Simulation summary

DFT-PBEsol predicts that a substitutional Pb impurity at the Sn site (Pb_Sn) in rhombohedral Sc4Ru2GaSn (R-3m, No. 166) (1 in 4) has a substitution energy E_sub of 0.79 eV. hybrid DFT (HSE06) gives a substitutional Pb impurity at the As site (Pb_As) in rhombohedral Ba2Pt6GeAs (R-3m, No. 166) (1 in 4) a substitution energy E_sub of 2.19 eV. PET-OMat-S (machine-learned potential) predicts that Sb substituting for S (site 1 of 2) in GaPO2S2 (P1) (1 in 12) has a substitution energy E_sub of 2.07 eV. SevenNet-l3i5 (machine-learned potential) gives a substitutional O impurity at the F site (O_F) (2-fold site) in monoclinic Zn2SiF8 (C2/m, No. 12) (1 in 24) a substitution energy E_sub of 3.23 eV. r2SCAN+D3(BJ) predicts that a substitutional Si impurity at the N site (Si_N) in tetragonal AgH4WNS4 (I-4, No. 82) (1 in 4) has a substitution energy E_sub of 3.81 eV. DFT-PBEsol predicts that a substitutional Hg impurity at the Cu site (Hg_Cu) in orthorhombic CaLaCuTe3 (Cmcm, No. 63) (1 in 6) (remark: doubtful) has a substitution energy E_sub of 0.78 eV. DFT-PBEsol predicts that P substituting for Te (site 2 of 7) in Sn3Ge5SeTe7 (P1) (1 in 14) (remark: doubtful) has a substitution energy E_sub of 0.45 eV. DFT-PBEsol predicts that a substitutional Hf impurity at the Ta site (Hf_Ta) (next to 2 Ta and 6 W) in orthorhombic Ta3W13 (Amm2, No. 38) (1 in 6) has a substitution energy E_sub of 0.40 eV. DFT (LDA) gives a substitutional S impurity at the O site (S_O) (3-fold site) in monoclinic CaH2PbO2Br2 (Cm, No. 8) (1 in 8) (remark: doubtful: it includes the strain energy of another functional's geometry) a substitution energy E_sub of 3.41 eV. DFT (r2SCAN) gives a substitutional Cd impurity at the Y site (Cd_Y) in monoclinic BaYF5 (C2/c, No. 15) (1 in 4) a substitution energy E_sub of 11.16 eV. PET-OMat-S (machine-learned potential) gives a substitutional Ni impurity at the Pd site (Ni_Pd) (10-fold site) in hexagonal CaPd12 (P6/mmm, No. 191) (1 in 36) a substitution energy E_sub of 0.02 eV. r2SCAN+rVV10 predicts that a substitutional Ca impurity at the K site (Ca_K) (site 4 of 4) in triclinic potassium orthostannate (P-1, No. 2) (1 in 16) has a substitution energy E_sub of -1.11 eV. DFT-PBEsol gives a substitutional Si impurity at the Al site (Si_Al) in tetragonal FeCu2Al4 (I4/mmm, No. 139) (1 in 20) a substitution energy E_sub of -0.06 eV. DFT-PBEsol gives a substitutional Y impurity at the Mg site (Y_Mg) (site 3 of 3) in rhombohedral ordered Mg0.375Zn0.625O (R3m, No. 160) (1 in 9) a substitution energy E_sub of -0.36 eV. r2SCAN-L gives a substitutional Ag impurity at the vanadium site (Ag_V) in A15 V3Sn (1 in 24) (remark: doubtful: it includes the strain energy of another functional's geometry) a substitution energy E_sub of 0.95 eV. DFT-PBEsol predicts that a substitutional Si impurity at the Ga site (Si_Ga) in tetragonal Sc2ZrGa2 (P4/mbm, No. 127) (1 in 12) has a substitution energy E_sub of -0.54 eV. PET-OMAD-S (machine-learned potential) gives a substitutional Ga impurity at the Ge site (Ga_Ge) (site 1 of 3) in hexagonal Pt2Ni12Ge7 (P-6, No. 174) (1 in 14) a substitution energy E_sub of 0.15 eV. DFT-PBEsol gives a substitutional Mn impurity at the Co site (Mn_Co) in orthorhombic La5Co2Sn (Fmmm, No. 69) (1 in 8) a substitution energy E_sub of 0.95 eV. DFT-PBEsol gives Cd substituting for Zn (next to 5 Ir, 1 Sr and 4 Zn) in SrIr5Zn7 (C2) (1 in 14) a substitution energy E_sub of 0.50 eV. DFT (r2SCAN) gives a substitutional Ga impurity at the Si site (Ga_Si) in tetragonal CaPdAlSi2 (I-4m2, No. 119) (1 in 18) a substitution energy E_sub of -0.07 eV. hybrid DFT (HSE06) predicts that a substitutional Te impurity at the S site (Te_S) (next to 1 As and 3 Bi) in orthorhombic Bi3AsS6 (Cmc21, No. 36) (1 in 24) has a substitution energy E_sub of 0.07 eV. r2SCAN+SOC gives a substitutional Hg impurity at the In site (Hg_In) in wurtzite indium(III) phosphide (P63mc, No. 186) (1 in 24) (remark: doubtful: it includes the strain energy of another functional's geometry) a substitution energy E_sub of 1.70 eV. DFT (r2SCAN) gives a substitutional B impurity at the N site (B_N) (site 2 of 2) in hexagonal Ta5CN4 (P-6m2, No. 187) (1 in 16) a substitution energy E_sub of 3.39 eV. DFT (r2SCAN) predicts that a substitutional O impurity at the S site (O_S) in orthorhombic Ag2CdSnS2Se2 (Fmm2, No. 42) (1 in 8) has a substitution energy E_sub of -0.48 eV. DFT (r2SCAN) gives a substitutional Ag impurity at the In site (Ag_In) in trigonal LaInAl (P31m, No. 157) (1 in 9) a substitution energy E_sub of 0.51 eV. r2SCAN+SOC gives a substitutional Ga impurity at the Zn site (Ga_Zn) in tetragonal VIr2Zn (P4/mmm, No. 123) (1 in 8) a substitution energy E_sub of -0.48 eV. hybrid DFT (HSE06) predicts that a substitutional Pb impurity at the Sb site (Pb_Sb) in rhombohedral Ti6CSb (R-3, No. 148) (1 in 4) has a substitution energy E_sub of 1.29 eV. BLYP predicts that a substitutional Pt impurity at the Ir site (Pt_Ir) in rhombohedral RhIrB2O6 (R-3, No. 148) (1 in 4) (remark: doubtful: it includes the strain energy of another functional's geometry) has a substitution energy E_sub of 1.30 eV. SevenNet-0 (machine-learned potential) gives Zr substituting for La (next to 12 La) in La5Au (P4/mmm) (1 in 20) a substitution energy E_sub of 0.63 eV. DFT-PBEsol predicts that Ti substituting for Zr in ZrMnFeP2 (I-4m2) (1 in 5) has a substitution energy E_sub of 0.98 eV. hybrid DFT (HSE06) gives a substitutional Hf impurity at the Ir site (Hf_Ir) in A15 Nb3Ir (1 in 8) (remark: doubtful) a substitution energy E_sub of 3.04 eV. DFT-PBEsol gives As substituting for Te in a sheet of Ga2S2Te (1 in 12) a substitution energy E_sub of 0.36 eV.